Computed values

r²SCAN run on AgCd2GaSe4 (space group Cm), neutral Ag vacancy, 32-atom cell, from the pure elements finished: E_form = 0.85 eV
HSE06+D3(BJ) run on ordered NbS0.5Se0.5Te (space group No. 156), neutral Se-on-Te antisite defect (site 1 of 2), relative to the pure elements, supercell of 24 atoms (remark: doubtful: it includes the strain energy of another functional's geometry) finished: E_form = -0.74 eV